formula & case & method & remark & result \\
\hline
bare monoclinic ZrO2(-111) & C atom (bonded to 2 H, C and Al; C-C 1.54 Å, C-Al 1.98 Å) of intact adsorbed AlEt3, coverage 0.75 per nm² & HSE06 ΔSCF on r²SCAN+rVV10 geometries & its lab check passed, but had no case like this & C 1s core ionization energy (relative to the vacuum level of the surface with no adsorbate, calibrated using one experimental peak) 288.03 eV \\
HfO2(001) (monoclinic, clean surface) & C atom (in C4H10AlO; bonded to 3 H and Al) of reacted AlMe2(OiPr) (split into C4H10AlO (on Hf and O) and CH3 (on Hf)), adsorbate coverage of 0.95 per nm² & HSE06 ΔSCF on r²SCAN+rVV10 geometries & its lab check passed, but had no case like this; the surface is metastable, as it has a lower form; other products may be lower & C 1s core ionization energy (relative to the vacuum level of the surface with no adsorbate, calibrated using one experimental peak) 289.05 eV \\
clean C54-TiSi2(001) slab & C atom (bonded to H, 2 C and Ru; one of 3 alike) of intact adsorbed RuCp2, adsorbate coverage of 0.64 per nm² & RPBE ΔSCF on r²SCAN+rVV10 geometries & its lab check passed, but had no case like this; the thin slab distorts; the surface is metastable, as it has a lower form; partly dissociated, with a bond stretched by over 18%; a bond of the surface opens & BE(C 1s) relative to the Fermi edge with single-line experimental calibration 284.19 eV \\
pristine (010) facet of Pnma NiSi (smallest lattice constant b) & C atom (in CH3; bonded to 3 H, and to Si of the surface) of reacted Pt(MeCp)Me3 (split into C2H6Pt (on Ni and Si), C6H7 (on Ni and Si) and CH3 (on Si)), adsorbate coverage of 0.89 per nm² & r²SCAN ΔSCF on r²SCAN+rVV10 geometries & its lab check passed, but had no case like this; the thin slab distorts; the surface is metastable, as it has a lower form; other products may be lower & BE(C 1s) relative to the Fermi edge with single-line experimental calibration 283.62 eV \\
bare cubic TaN(100), distorted & C atom (bonded to 2 F and C, and to Ta of the surface; C-F 1.38 to 1.42 Å, C-C 1.53 Å, C-surface Ta 2.27 Å) of intact adsorbed hexafluorobutadiene, coverage 0.65 per nm² & PBEsol ΔSCF on r²SCAN+rVV10 geometries & its lab check passed, but had no case like this; the thin slab distorts; the surface is metastable, as it has a lower form; the slab is probably too thin, so it may be 0.4 eV off; at best metastable, as a reacted form is lower & BE(C 1s) relative to the Fermi edge with single-line experimental calibration 288.16 eV \\
(101) face of alpha-cristobalite SiO2 carrying 4.9 hydroxyls per square nanometre as single silanols & C atom (in C5H5Ni; bonded to H, 2 C and Ni; one of 5 alike) of the adsorbed product of the step O-H* + NiCp2 → O-Ni(C5H5)* + CpH, adsorbate coverage of 0.61 per nm² & PBEsol ΔSCF on r²SCAN+rVV10 geometries & its lab check passed, but had no case like this; the product may have lower forms & C 1s core ionization energy (relative to the vacuum level of the surface with no adsorbate, calibrated using one experimental peak) 290.74 eV \\
fluorinated wurtzite ZnO(10-10), with 11.9 F per nm² & C atom (bonded to H and 2 C) of intact adsorbed hexafluoroacetylacetone (enol), coverage 0.75 per nm² & PBEsol ΔSCF on r²SCAN+rVV10 geometries & its lab check passed, but had no case like this; the surface is metastable, as it has a lower form; at best metastable, as a reacted form is lower; a bond of the surface opens; less sure, as electrons probably drifted into a level that the hole pulls down & C 1s core ionization energy (relative to the vacuum level of the surface with no adsorbate, calibrated using one experimental peak) 291.81 eV \\
zinc-blende ZnS(110) with one H2S per top-layer Zn, one third dissociated to SH + H & C atom (in C2H6Al; bonded to 3 H and Al; one of 2 alike) of the adsorbed product of the step S-H* + AlMe3 → S-AlMe2* + CH4, adsorbate coverage of 0.82 per nm² & HSE06 ΔSCF on r²SCAN+rVV10 geometries & its lab check passed, but had no case like this; the surface is metastable, as it has a lower form; the product may have lower forms & C 1s core ionization energy (relative to the vacuum level of the surface with no adsorbate, calibrated using one experimental peak) 288.11 eV \\